DFT results

r2SCAN+rVV10 gives KBrF (No. 139) a formation enthalpy of -1.99 eV atom⁻¹.
r2SCAN predicts that L21 InAu₂Gd has a formation enthalpy of -0.74 eV atom⁻¹.
r2SCAN+U gives Rb2Cu3NiF12 (C2) a formation enthalpy of -2.15 eV atom⁻¹.
r2SCAN gives Ru₅W₂TiB₂ (No. 127) a formation enthalpy of -0.36 eV atom⁻¹.
r2SCAN gives Ga₂Pd₃Ca₂ (No. 12) a formation enthalpy of -0.73 eV atom⁻¹.
r2SCAN predicts that Rh₂Mg₃Ba (No. 191) has a formation enthalpy of -0.27 eV atom⁻¹.
r2SCAN predicts that Ga₆RuSr₂ (No. 164) has a formation enthalpy of -0.40 eV atom⁻¹.
r2SCAN gives CaGdAlO₄ (calcium gadolinium aluminum oxide) (No. 107) a formation enthalpy of -3.47 eV atom⁻¹.
r2SCAN predicts that Nb₃Hf (No. 63) has a formation enthalpy of 0.06 eV atom⁻¹.
r2SCAN gives TiVGe (P4/nmm) a formation enthalpy of -0.63 eV atom⁻¹.
r2SCAN gives InZr₂YN (No. 123) a formation enthalpy of -1.00 eV atom⁻¹.
r2SCAN+rVV10 gives U₂MnRb₂Se₆ (No. 12) a formation enthalpy of -1.43 eV atom⁻¹.